DFT results

PBE0@PBE run on SnHf2SiO8 in Cmm2, orthorhombic finished: computed energy gap = 5.59 eV
HSE06@PBE run on HgCd7S8 in Cm, monoclinic finished: computed energy gap = 1.88 eV